First-principles data

- HfNb4MoN6 in R3, point defect C_{N} (site 1 of 2), 8.33% C: r2SCAN meta-GGA near-Fermi-level density of states (DOS, window half-width ≈ 0.4 eV) 0.239 states/eV per atom
- Cu2Sb-type MnAlGe in P4/nmm, In substituting for Ge, 1 in 8: HSE06 hybrid DFT near-Fermi-level density of states (DOS, window half-width ≈ 0.4 eV) 0.281 states/eV per atom, degree of spin polarisation around EF -14.68 %, net spin magnetisation per cell 28.82 μB, largest local magnetic moment (spin contribution) 3.904 μB
- BaNi4O8 in R-3m, point defect S_{Ni} (site 1 of 2), 1 in 8: HSE06 hybrid DFT (remark: doubtful: the run may have ended in a false, metastable or unconverged electronic or spin state) near-Fermi-level density of states (DOS, window half-width ≈ 0.4 eV) 0.152 states/eV per atom, degree of spin polarisation around EF -2.55 %, net spin magnetisation per cell 5.891 μB
- TaCo in Cmcm: SOGGA near-Fermi-level density of states (DOS, window half-width ≈ 0.4 eV) 1.138 states/eV per atom
- B5N4P in I-4m2: GGA-PBEsol (remark: doubtful: the average over energy may be far from the value at the Fermi level itself, and can even change the other way) near-Fermi-level density of states (DOS, window half-width ≈ 0.4 eV) 0.021 states/eV per atom
- HfPd4In3 in I4/mmm, point defect Va_{Pd} (q = 0), 32-atom cell: r2SCAN meta-GGA near-Fermi-level density of states (DOS, window half-width ≈ 0.4 eV) 0.315 states/eV per atom
- Mg3Ag4Al in I4/mmm, point defect Au_{Mg} (14-fold site), 16.7% Au: r2SCAN+SOC near-Fermi-level density of states (DOS, window half-width ≈ 0.4 eV) 0.258 states/eV per atom
- InAl5 in P4/mmm, point defect Si_{Al} (site 1 of 3), 1 in 20: MS-PBEl near-Fermi-level density of states (DOS, window half-width ≈ 0.4 eV) 0.401 states/eV per atom
- RuI3 in P-31m: TM near-Fermi-level density of states (DOS, window half-width ≈ 0.4 eV) 0.969 states/eV per atom, degree of spin polarisation around EF -33.81 %, largest local magnetic moment (spin contribution) 0.549 μB
- MnRuFeAl in R3m, neutral Ru-on-Mn antisite, 32-atom cell: GGA-PBEsol near-Fermi-level density of states (DOS, window half-width ≈ 0.4 eV) 0.668 states/eV per atom, net spin magnetisation per cell 0.048 μB, largest local magnetic moment (spin contribution) 2.381 μB
- Sc3VIr12 in Im-3m: SOGGA near-Fermi-level density of states (DOS, window half-width ≈ 0.4 eV) 0.863 states/eV per atom, E_mix (ref. VIr3 and ScIr3, both Pm-3m) -9.821 meV atom⁻¹
- TiMo3Se8 in P-6m2, point defect As_{Se} (site 2 of 4), 1 in 24: r2SCAN meta-GGA near-Fermi-level density of states (DOS, window half-width ≈ 0.4 eV) 0.258 states/eV per atom
- Mn2Pd12BiSb in I4/mmm: TASK near-Fermi-level density of states (DOS, window half-width ≈ 0.4 eV) 0.563 states/eV per atom, degree of spin polarisation around EF -3.61 %, largest local magnetic moment (spin contribution) 4.360 μB
- Hf3Ir2Cu in P2/m: GGA-PBEsol (remark: doubtful: it relaxed to a cell whose proportions differ from the given one's by over 8%) near-Fermi-level density of states (DOS, window half-width ≈ 0.4 eV) 0.607 states/eV per atom
- La3Sb2S in P-3m1: MS-PBEl near-Fermi-level density of states (DOS, window half-width ≈ 0.4 eV) 0.348 states/eV per atom
- Ca3Ir2Zn3 in Cmcm: HSE06 hybrid DFT near-Fermi-level density of states (DOS, window half-width ≈ 0.4 eV) 0.310 states/eV per atom
- TaNiGe in P-62m, neutral Ni vacancy, 27-atom cell: r2SCAN-L near-Fermi-level density of states (DOS, window half-width ≈ 0.4 eV) 0.613 states/eV per atom
- La2IrAgZn in P-1, point defect Ag_{Ir} (q = 0), 30-atom cell: r2SCAN+SOC near-Fermi-level density of states (DOS, window half-width ≈ 0.4 eV) 0.694 states/eV per atom
- Pt3Al in I4/mcm: r2SCAN+rVV10 near-Fermi-level density of states (DOS, window half-width ≈ 0.4 eV) 0.475 states/eV per atom
- TaNi6Zn in P-6m2: vdW-DF-cx (remark: doubtful: the average over energy may be far from the value at the Fermi level itself, and can even change the other way) near-Fermi-level density of states (DOS, window half-width ≈ 0.4 eV) 0.819 states/eV per atom
- SrMg6Sn2 in P4/mmm, point defect Sb_{Sn}, 1 in 8: HISS (remark: doubtful) near-Fermi-level density of states (DOS, window half-width ≈ 0.4 eV) 0.300 states/eV per atom
- Mn3Ge in P6_3/mmc, point defect Ga_{Ge}, 25% Ga: GGA-PBEsol (remark: doubtful) near-Fermi-level density of states (DOS, window half-width ≈ 0.4 eV) 1.278 states/eV per atom, degree of spin polarisation around EF 42.32 %, net spin magnetisation per cell 16.29 μB, largest local magnetic moment (spin contribution) 1.422 μB
- CaCd3O4 in P4/mmm, point defect Va_{Cd} (q = 0) (site 2 of 2), 32-atom cell: r2SCAN meta-GGA near-Fermi-level density of states (DOS, window half-width ≈ 0.4 eV) 0.442 states/eV per atom
- CrCoP in Pnma: GGA-PBEsol near-Fermi-level density of states (DOS, window half-width ≈ 0.4 eV) 1.025 states/eV per atom, degree of spin polarisation around EF 21.51 %, largest local magnetic moment (spin contribution) 1.149 μB
- NiAu7 in Fm-3m, point defect Au_{i} (q = 0), 32-atom cell: r2SCAN meta-GGA (remark: doubtful: the average over energy may be far from the value at the Fermi level itself, and can even change the other way) near-Fermi-level density of states (DOS, window half-width ≈ 0.4 eV) 0.408 states/eV per atom
- Nb2WCo9 in R3m: r2SCAN meta-GGA near-Fermi-level density of states (DOS, window half-width ≈ 0.4 eV) 0.821 states/eV per atom
- La4Co2Sn5 in C2/m: BLYP near-Fermi-level density of states (DOS, window half-width ≈ 0.4 eV) 0.818 states/eV per atom
- VRu2Si in P4/mmm, point defect Mo_{V}, 1 in 8: HISS (remark: doubtful: the cell isn't fully relaxed) near-Fermi-level density of states (DOS, window half-width ≈ 0.4 eV) 0.091 states/eV per atom, degree of spin polarisation around EF 68.16 %, net spin magnetisation per cell 8.965 μB, largest local magnetic moment (spin contribution) 1.686 μB
- Mn2Fe4PdNi5 in P2/m, point defect Mn_{Ni} (q = 0) (next to 4 Fe, 4 Mn, 2 Ni and 2 Pd), 24-atom cell: HSEsol near-Fermi-level density of states (DOS, window half-width ≈ 0.4 eV) 0.329 states/eV per atom, degree of spin polarisation around EF -32.43 %, net spin magnetisation per cell 49.97 μB, largest local magnetic moment (spin contribution) 3.798 μB
- Pd7InGe2 in Fmmm, point defect Sb_{Ge}, 1 in 6: MVS near-Fermi-level density of states (DOS, window half-width ≈ 0.4 eV) 0.325 states/eV per atom
- Pt5Al3 in Pbam, point defect Tl_{Al} (next to 2 Al and 10 Pt), 1 in 12: GGA-PBEsol near-Fermi-level density of states (DOS, window half-width ≈ 0.4 eV) 0.290 states/eV per atom
- CoPd in P-6m2, point defect Al_{Co} (next to 9 Co and 3 Pd), 25% Al: LDA (VWN) near-Fermi-level density of states (DOS, window half-width ≈ 0.4 eV) 1.012 states/eV per atom, degree of spin polarisation around EF -50.89 %, net spin magnetisation per cell 5.761 μB, largest local magnetic moment (spin contribution) 1.988 μB